Computed values

Crystal  Symmetry  Case  Functional  Mean atomic volume [Å³ per atom]
intermetallic Ta3W13  Amm2  -1% uniaxial deformation along [010]  EAM (force field)  16.1